| Crystal | Space group | System | Theory | Remark | Result |
|---|---|---|---|---|---|
| rhombohedral Sb₂Te₃ | R3̄m | bismuth atom occupying a tellurium lattice site, on the 6c site with 3 Sb neighbours at a mean 3.00 Å | HSE06 hybrid DFT | this method missed its lab check | highest stable charge 0.00 e; lowest stable charge -1 e |
| single Co adatom on the Cu(111) surface alloy with 25 at.% Pt in the outermost layer | - | - | r²SCAN+rVV10 | the added element's arrangement is assumed | distance to the nearest Cu atom (at the easiest hop's saddle) 2.34 Å; height above the clean surface's outermost atom (at the easiest hop's saddle) 1.77 Å; Bader charge (at the easiest hop's saddle) 0.31 e; magnitude of its Hirshfeld spin moment (at the easiest hop's saddle) 2.11 μB |